isolated slab with 12 metal-atom layers built from bulk ferroelectric Pca21 Hf₀.₅Zr₀.₅O₂ in the (011) orientation, c-axis polarization, alternating hafnium and zirconium planes, uncovered surfaces | r2SCAN+rVV10 (remark: not checked against measurements; includes the effect of the field from its faces' net charge; it may have no barrier to the lower form; only metastable) | excess stress per face along the cell's 5.25 Å edge (positive if tensile) -2.60 N/m | excess stress per face perpendicular to the cell's 5.25 Å edge (positive if tensile) 2.28 N/m | magnitude of the shear excess stress per face along the cell's 5.25 Å edge 1.78 N/m